DFT results

HSE06 hybrid DFT run on B1 Cu1 S1 Se1 (I2₁2₁2₁) finished: lattice constant a = 5.075 Å, length of lattice vector b = 5.283 Å, unit cell dimension c = 9.254 Å, calculated density = 4.963 g/cm^3, mean nearest-neighbour (NN) spacing = 2.069 Å, mean nearest-neighbour (NN) distance of selenium for a coordination number of 2 = 2.076 Å
optB88-vdW run on Pd4AuIn3 (P4/mmm), neutral Au-on-Pd antisite, 32-atom cell, from the pure elements (remark: doubtful: it includes the strain energy of another functional's geometry) finished: formation energy = 0.84 eV
SG4 run on N1 Ti3 Zr1 (Pm-3m), neutral Zr_Ti center, 40-atom supercell finished: electronic DOS in a window of about ±0.4 eV centered on the Fermi energy = 0.981 states/eV per atom
r2SCAN meta-GGA run on Cl2 Hf1 Te2 (C2/m), (001) facet, d_slab = 12.9 Å finished: theoretical direct gap Eg,dir = 0.671 eV